First-principles data

As3 Ba1 Cu4 (P4/mmm) by r²SCAN => energy of formation -0.39 eV per atom